According to MACE-MPA-0 (machine-learned potential), Ge6Sn2Se7Te (Pm) (+3% biaxial strain in the (001) plane, other dimensions held) has an energy relative to the unstrained cell of 9.040 meV/atom and a mean in-plane stress, positive in tension of 1.373 GPa. At the PET-OMat-S (machine-learned potential) level, Hf<sub>6</sub>NiSb<sub>2</sub> (hafnium nickel antimonide) (P-62m) (-1% (0001) biaxial strain) shows an energy relative to the unstrained cell of 2.243 meV/atom and a mean in-plane stress, positive in tension of -1.626 GPa. At the MACE-MPA-0 (machine-learned potential) level, TaIrAl<sub>2</sub> intermetallic (I-4m2) (+2.4% uniaxial deformation along [110]) shows an energy relative to the unstrained cell of 5.155 meV/atom and a uniaxial stress, positive in tension of 4.309 GPa. At the PET-OMat-S+D3(BJ) (machine-learned potential) level, KHF<sub>2</sub> (I4/mcm) (-0.75% uniaxial deformation along [100]) shows an energy relative to the unstrained cell of 0.095 meV/atom and a uniaxial stress, positive in tension of -0.300 GPa.